Calculated properties

Task: estimate the HISS result for Nb3RuCN2 [Imm2].
Answer: calculated Eg 0.00 eV